Computed values

optB88-vdW run on HfTiVN3 (P3m1) finished: density of states within about 0.4 eV of the Fermi energy = 0.533 states/eV per atom
PBEsol run on PdPtSi (I-4m2, #119), Ge atom occupying a Si lattice site, substituted fraction x = 1/8 finished: density of states within about 0.4 eV of the Fermi energy = 0.428 states/eV per atom
PBEsol run on epsilon-Fe2N-type CW2 finished: density of states within about 0.4 eV of the Fermi energy = 0.563 states/eV per atom
SCAN run on CHf2N3Ti2 (R3m, #160), Zr atom occupying a Hf lattice site (next to 6 N), 12.5% Zr doping finished: density of states within about 0.4 eV of the Fermi energy = 0.333 states/eV per atom
PBEsol run on Sn2S3Te (P3m1), Bi substituting for Te, 1 in 4 finished: density of states within about 0.4 eV of the Fermi energy = 0.266 states/eV per atom
r²SCAN run on GaIn2SeTe2 (P3m1, #156), Zn atom occupying a Ga lattice site, substituted fraction x = 1/4 finished: density of states within about 0.4 eV of the Fermi energy = 0.362 states/eV per atom
AM05 run on Heusler Au2InLu finished: density of states within about 0.4 eV of the Fermi energy = 0.371 states/eV per atom
r²SCAN run on Cr (Im-3m, #229), substitutional Ti atom, 6.25% Ti doping finished: density of states within about 0.4 eV of the Fermi energy = 0.589 states/eV per atom
PBEsol run on Al2GeMn2Pb (P4mm, #99) finished: density of states within about 0.4 eV of the Fermi energy = 0.571 states/eV per atom, near-EF spin polarization = -45.51 %, maximum spin magnetic moment on a single atom = 1.724 Bohr magnetons
r²SCAN run on B6Ni23 (Fm-3m, #225) (remark: doubtful) finished: density of states within about 0.4 eV of the Fermi energy = 0.962 states/eV per atom, near-EF spin polarization = -40.09 %
PBE run on Hf2TiCN2 (P3m1), neutral C vacancy, 24-atom cell finished: density of states within about 0.4 eV of the Fermi energy = 0.318 states/eV per atom
LDA run on CsCl-type MgRh, neutral missing Rh atom, supercell size: 32 atoms finished: density of states within about 0.4 eV of the Fermi energy = 0.706 states/eV per atom
PBE run on ordered Hf0.5Ti0.5Si (P21/m, #11), at a (100) biaxial strain of +3%, indices referred to the ordered structure's axes finished: density of states within about 0.4 eV of the Fermi energy = 0.408 states/eV per atom
PBE run on N4NbZr3 (I4/mmm, #139), neutral missing Zr atom (site 3 of 3), supercell size: 32 atoms finished: density of states within about 0.4 eV of the Fermi energy = 0.387 states/eV per atom
PBE run on Si9Sn5 (Cm, #8), In atom occupying a Sn lattice site (site 3 of 5), substituted fraction x = 1/15 finished: density of states within about 0.4 eV of the Fermi energy = 0.102 states/eV per atom
PBE run on ordered In2.5Al0.5NSb2 (Pm, #6) finished: density of states within about 0.4 eV of the Fermi energy = 0.197 states/eV per atom